Computed values

[transition-state theory on optB88-vdW//r2SCAN+rVV10] (2×1)-O/W(110) with 1/2 ML of O at 3-fold sites, butanethiol adsorbed, simulation cell cross-section 1.13 nm² (remark: not checked against measurements): E_a(molecular desorption, 250 °C) in the Arrhenius rate law = 1.23 eV, lg(k_des/s⁻¹), molecular desorption, T = 150 °C = 3.1, lg(k_des/s⁻¹), molecular desorption, T = 250 °C = 5.9, lg(k_des/s⁻¹), molecular desorption, T = 350 °C = 7.8, lg(k_des/s⁻¹), molecular desorption, T = 450 °C = 9.2
[transition-state theory on r2SCAN+rVV10] clean (0001) surface of ruthenium, benzotriazole adsorbed, simulation cell cross-section 1.01 nm²: E_a(molecular desorption, 250 °C) in the Arrhenius rate law = 3.18 eV, log10 of the frequency factor for molecular desorption in s⁻¹ at 250 °C = 19.4, lg(k_des/s⁻¹), molecular desorption, T = 150 °C = -18.5, lg(k_des/s⁻¹), molecular desorption, T = 250 °C = -11.2, lg(k_des/s⁻¹), molecular desorption, T = 350 °C = -6.3, lg(k_des/s⁻¹), molecular desorption, T = 450 °C = -2.8
[transition-state theory on rev-vdW-DF2//r2SCAN+rVV10] bare Pt(111), trimethoxy(propyl)silane adsorbed, 1.07 nm² cell (remark: this method missed its lab check on desorption; its electronic state is in doubt): E_a(molecular desorption, 250 °C) in the Arrhenius rate law = 1.01 eV, lg(k_des/s⁻¹), molecular desorption, T = 150 °C = 7.6, lg(k_des/s⁻¹), molecular desorption, T = 250 °C = 9.9, lg(k_des/s⁻¹), molecular desorption, T = 350 °C = 11.5, lg(k_des/s⁻¹), molecular desorption, T = 450 °C = 12.6
[transition-state theory on rev-vdW-DF2//r2SCAN+rVV10] clean (110) surface of molybdenum, MoOCl4 adsorbed on a full inhibitor layer of bis(dimethylamino)dimethylsilane (bound by SiMe2(NMe2)2 → SiC6H17N2* + ½ H2; 2.0 per nm²), less one molecule per cell,, simulation cell cross-section 1.54 nm² (remark: not checked against measurements; with estimated vibrations): E_a(molecular desorption, 400 °C) in the Arrhenius rate law = 5.86 eV, lg(k_des/s⁻¹), molecular desorption, T = 250 °C = -38.9, lg(k_des/s⁻¹), molecular desorption, T = 400 °C = -26.3, lg(k_des/s⁻¹), molecular desorption, T = 550 °C = -18.3
[transition-state theory on r2SCAN+rVV10] bare Cu(111), H2O adsorbed on a full inhibitor layer of HCOOH (bound by HCOOH → CHO2* + ½ H2; 6.7 per nm²), 1.48 nm² cell (remark: this method missed its lab check on layers' densities and losses; includes a rearrangement of the surface): E_a(molecular desorption, 250 °C) in the Arrhenius rate law = 0.60 eV, log10 of the frequency factor for molecular desorption in s⁻¹ at 250 °C = 17.1, lg(k_des/s⁻¹), molecular desorption, T = 150 °C = 10.0, lg(k_des/s⁻¹), molecular desorption, T = 250 °C = 11.4, lg(k_des/s⁻¹), molecular desorption, T = 350 °C = 12.3, lg(k_des/s⁻¹), molecular desorption, T = 450 °C = 12.9
[transition-state theory on optB88-vdW//r2SCAN+rVV10] non-crystalline Si3N4 with 4.3 surface NH2 and 4.3 surface NH per square nanometer, HfCl4 adsorbed on a full inhibitor layer of butanal (bound by butanal → C4H8O*; 0.9 per nm²), simulation cell cross-section 1.16 nm² (remark: not checked against measurements; one patch of a glass that a learned potential made; the slab has a lower form; with estimated vibrations): E_a(molecular desorption, 250 °C) in the Arrhenius rate law = 1.86 eV, lg(k_des/s⁻¹), molecular desorption, T = 150 °C = -3.4, lg(k_des/s⁻¹), molecular desorption, T = 250 °C = 0.9, lg(k_des/s⁻¹), molecular desorption, T = 350 °C = 3.7
[transition-state theory on r2SCAN+rVV10] a-SiO2 with a surface OH coverage of 4.1 per nm², benzoic acid adsorbed, simulation cell cross-section 1.45 nm² (remark: not checked against measurements; one patch of a glass that a learned potential made; the slab has a lower form): E_a(molecular desorption, 250 °C) in the Arrhenius rate law = 1.36 eV, log10 of the frequency factor for molecular desorption in s⁻¹ at 250 °C = 19.2, lg(k_des/s⁻¹), molecular desorption, T = 150 °C = 3.1, lg(k_des/s⁻¹), molecular desorption, T = 250 °C = 6.2, lg(k_des/s⁻¹), molecular desorption, T = 350 °C = 8.2, lg(k_des/s⁻¹), molecular desorption, T = 450 °C = 9.7
[transition-state theory on rev-vdW-DF2//r2SCAN+rVV10] hydroxylated ZrO2(-111) in the monoclinic phase, with 4.5 bridging OH/nm², MoCl5 adsorbed on a full inhibitor layer of aniline (bound by aniline + OH* → C6H6N* + H2O; 2.3 per nm²), simulation cell cross-section 1.33 nm² (remark: not checked against measurements; with estimated vibrations): E_a(molecular desorption, 400 °C) in the Arrhenius rate law = 1.42 eV, lg(k_des/s⁻¹), molecular desorption, T = 250 °C = 3.5, lg(k_des/s⁻¹), molecular desorption, T = 400 °C = 6.6, lg(k_des/s⁻¹), molecular desorption, T = 550 °C = 8.5
[transition-state theory on r2SCAN+rVV10] amorphous Ta2O5 with 4.7 OH per nm², bis(2,4-dimethylpentadienyl)ruthenium adsorbed, 1.27 nm² cell (remark: not checked against measurements; one patch of a glass that a learned potential made; the slab has a lower form): E_a(molecular desorption, 250 °C) in the Arrhenius rate law = 1.28 eV, log10 of the frequency factor for molecular desorption in s⁻¹ at 250 °C = 18.3, lg(k_des/s⁻¹), molecular desorption, T = 150 °C = 3.0, lg(k_des/s⁻¹), molecular desorption, T = 250 °C = 6.0, lg(k_des/s⁻¹), molecular desorption, T = 350 °C = 7.9, lg(k_des/s⁻¹), molecular desorption, T = 450 °C = 9.3
[transition-state theory on r2SCAN+rVV10] clean TiN(100), dicarbonyl(cyclopentadienyl)cobalt adsorbed, simulation cell cross-section 1.16 nm² (remark: not checked against measurements; the adsorbed molecule has a nearly broken bond): E_a(molecular desorption, 250 °C) in the Arrhenius rate law = 2.18 eV, log10 of the frequency factor for molecular desorption in s⁻¹ at 250 °C = 17.5, lg(k_des/s⁻¹), molecular desorption, T = 150 °C = -8.5, lg(k_des/s⁻¹), molecular desorption, T = 250 °C = -3.5, lg(k_des/s⁻¹), molecular desorption, T = 350 °C = -0.1, lg(k_des/s⁻¹), molecular desorption, T = 450 °C = 2.3
[transition-state theory on optB88-vdW//r2SCAN+rVV10] clean TiC(100), HfCl4 adsorbed on a full inhibitor layer of butanethiol (bound by BuSH → C4H9S* + H*; 2.5 per nm²), less one molecule per cell,, simulation cell cross-section 1.21 nm² (remark: not checked against measurements; with estimated vibrations): E_a(molecular desorption, 250 °C) in the Arrhenius rate law = 2.80 eV, lg(k_des/s⁻¹), molecular desorption, T = 150 °C = -15.6, lg(k_des/s⁻¹), molecular desorption, T = 250 °C = -9.2, lg(k_des/s⁻¹), molecular desorption, T = 350 °C = -4.9
[transition-state theory on optB88-vdW//r2SCAN+rVV10] a-Al2O3 with a surface OH coverage of 7.2 per nm², Mo(CO)6 adsorbed on a full inhibitor layer of butanoic acid (bound by nPrCOOH + OH* → C4H7O2* + H2O; 4.5 per nm²), less one molecule per cell,, simulation cell cross-section 1.11 nm² (remark: not checked against measurements; one patch of a glass that a learned potential made; the reference layer relaxed to a lower form; the slab has a lower form; with estimated vibrations): E_a(molecular desorption, 250 °C) in the Arrhenius rate law = 0.98 eV, lg(k_des/s⁻¹), molecular desorption, T = 150 °C = 4.7, lg(k_des/s⁻¹), molecular desorption, T = 250 °C = 6.9, lg(k_des/s⁻¹), molecular desorption, T = 350 °C = 8.4
[transition-state theory on optB88-vdW//r2SCAN+rVV10] a-HfO2 with a surface OH coverage of 6.7 per nm², (cyclopentadienyl)tris(dimethylamido)hafnium adsorbed on a full inhibitor layer of 2,2,6,6-tetramethyl-3,5-heptanedione (enol) (bound by Hthd + OH* → C11H19O2* + H2O; 1.7 per nm²), simulation cell cross-section 1.19 nm² (remark: not checked against measurements; one patch of a glass that a learned potential made; with estimated vibrations): E_a(molecular desorption, 250 °C) in the Arrhenius rate law = 0.90 eV, lg(k_des/s⁻¹), molecular desorption, T = 150 °C = 8.4, lg(k_des/s⁻¹), molecular desorption, T = 250 °C = 10.4, lg(k_des/s⁻¹), molecular desorption, T = 350 °C = 11.8
[transition-state theory on HSE06-D3(BJ)//r2SCAN+rVV10] a-Si2N2O (NH2: 1.7 nm⁻², OH: 3.4 nm⁻², NH: 3.4 nm⁻²), tetrakis(ethylmethylamido)hafnium adsorbed, simulation cell cross-section 1.18 nm² (remark: not checked against measurements; crowded by its periodic images; one patch of a glass that a learned potential made; the slab has a lower form): E_a(molecular desorption, 250 °C) in the Arrhenius rate law = 1.29 eV, lg(k_des/s⁻¹), molecular desorption, T = 150 °C = 7.0, lg(k_des/s⁻¹), molecular desorption, T = 250 °C = 9.9, lg(k_des/s⁻¹), molecular desorption, T = 350 °C = 11.9
[transition-state theory on HSE06-D3(BJ)//r2SCAN+rVV10] amorphous MoO3 with 4.1 × 10¹⁴ OH/cm² (model of Mo native oxide), MoO2Cl2 adsorbed on a full inhibitor layer of aniline (bound by aniline + OH* → C6H6N* + H2O; 2.7 per nm²), simulation cell cross-section 1.46 nm² (remark: not checked against measurements; one patch of a glass that a learned potential made; with estimated vibrations): E_a(molecular desorption, 400 °C) in the Arrhenius rate law = 0.78 eV, lg(k_des/s⁻¹), molecular desorption, T = 250 °C = 10.5, lg(k_des/s⁻¹), molecular desorption, T = 400 °C = 12.2
[transition-state theory on optB88-vdW//r2SCAN+rVV10] amorphous TiO2 with 4.1 OH per nm², tetrakis(dimethylamido)molybdenum adsorbed, 1.46 nm² cell (remark: not checked against measurements; an electron probably moves on adsorption; one patch of a glass that a learned potential made): E_a(molecular desorption, 250 °C) in the Arrhenius rate law = 2.20 eV, lg(k_des/s⁻¹), molecular desorption, T = 150 °C = -4.4, lg(k_des/s⁻¹), molecular desorption, T = 250 °C = 0.7, lg(k_des/s⁻¹), molecular desorption, T = 350 °C = 4.0, lg(k_des/s⁻¹), molecular desorption, T = 450 °C = 6.5